## K2TaWO6 (Fm-3m), neutral O vacancy, O-rich
r²SCAN results
defect formation energy: 6.48 eV

## Be₄ThN₄ (P4/nbm, tetragonal), V_N⁰ defect, N-rich
r²SCAN results
defect formation energy: 4.94 eV

## Ba₂SrLa₂Cu₂Ti₃O₁₅ (Pma2, orthorhombic), V_O⁰ defect, O-rich
r²SCAN+U results
defect formation energy: 0.76 eV

## SbB₄As₃O₁₆ (R3, rhombohedral), V_O⁰ defect, O-rich
r²SCAN results
defect formation energy: 2.13 eV

## CaPb2MgO6 (R3), neutral O vacancy, O-rich
r²SCAN results
defect formation energy: 2.21 eV

## K₇BaW₈O₂₄ (Pm3̄m, cubic), V_O⁰ defect, O-rich
r²SCAN results
defect formation energy: 6.54 eV

## Al₂₀AsN₁₉ (Pm, monoclinic), V_N⁰ defect, N-rich
r²SCAN results
defect formation energy: 4.31 eV

## CsY₂AsS₂ (P3̄m1, trigonal), V_S⁰ defect, S-rich
r²SCAN results
defect formation energy: 4.67 eV

## NiB36N36 (C2/m), neutral B vacancy, B-rich
r²SCAN+rVV10 results
defect formation energy: 4.19 eV

## Ca₂HfZrO₆ (R3, rhombohedral), V_O⁰ defect, O-rich
r²SCAN results
defect formation energy: 7.01 eV

## KBaAgGeTe₄ (I222, orthorhombic), V_Ag⁰ defect, Ag-rich
r²SCAN+rVV10 results
defect formation energy: 0.72 eV

## RbNaCuP (Pmmn, orthorhombic), V_Cu⁰ defect, Cu-rich
r²SCAN results
defect formation energy: 1.18 eV

## LuHgHf₂N₂ (P6₃/mmc, hexagonal), V_N⁰ defect, N-rich
r²SCAN results
defect formation energy: 4.63 eV

## RbTaMoSe₂S₂ (Pmm2, orthorhombic), V_Se⁰ defect, Se-rich
r²SCAN+rVV10 results
defect formation energy: 3.45 eV

## Y₂NiS (Cmcm, orthorhombic), V_S⁰ defect, S-rich
r²SCAN results
defect formation energy: 4.92 eV

## KZnHTe (P21/m), neutral Zn vacancy, Zn-rich
r²SCAN+rVV10 results
defect formation energy: 0.57 eV

## Ti6NiPd (Pm-3), neutral Ni vacancy, Ni-rich
GGA-PBEsol results
defect formation energy: 3.43 eV

## Pm2Ti2O7 (Fd-3m), neutral O vacancy, O-rich
r²SCAN results
defect formation energy: 5.99 eV

## Li₂MgHfO₄ (P2/c, monoclinic), V_O⁰ defect, O-rich
r²SCAN results
defect formation energy: 7.14 eV

## MnNi₈Zn₃N₃ (P4/mmm, tetragonal), V_N⁰ defect, N-rich
r²SCAN results
defect formation energy: 0.61 eV

## Be₂AlSi₂N₅ (P2₁, monoclinic), V_N⁰ defect, N-rich
r²SCAN results
defect formation energy: 5.94 eV

## Ca₂YNbO₆ (P2₁/c, monoclinic), V_Nb⁰ defect, Nb-rich
r²SCAN results
defect formation energy: 16.82 eV

## Th2MoO5 (I4/m), neutral O vacancy, O-rich
r²SCAN results
defect formation energy: 5.72 eV

## Ba₉As₂Se₆ (Cmcm, orthorhombic), V_Se⁰ defect, Se-rich
r²SCAN results
defect formation energy: 4.82 eV